First-principles data

1. Zn6AgPd2 in No. 189: PBEsol DOS within ~0.2 eV of E_F 0.276 states/eV per atom
2. beta-AgMgSb in No. 129, ε_biax = +1.5% in the (100) plane: r2SCAN DOS within ~0.2 eV of E_F 0.114 states/eV per atom, elastic strain energy 3.653 meV per atom, average in-plane stress (tensile positive) 1.628 GPa